Simulation summary

We ran r²SCAN on Ti12ZnGa3 (space group P4/mmm) and found that its density of states within about 0.4 eV of the Fermi level is 1.067 states/eV per atom.